(101)-oriented alpha-cristobalite SiO2 with 4.9 Q3 Si-OH surface sites per nm², gain peak (mostly the O-H stretch of OH bonded to Hf and Si) in the infrared difference spectrum (after less before, reacting groups only, field normal to the surface, 20 cm-1 line width) of the step La-O-H* + HfCl4 → La-O-HfCl3* + HCl (earlier: LaCp3 binds at O-H and loses Cp as CpH, then H2O replaces the grafted group's Cp with OH, releasing CpH (twice)), computational cell 1.6 nm² in area by r2SCAN+rVV10 (remark: such values missed their lab check in r2SCAN+rVV10; other bonds also changed, which the equation doesn't show; the product may have lower forms) -> harmonic wavenumber 3646 1/cm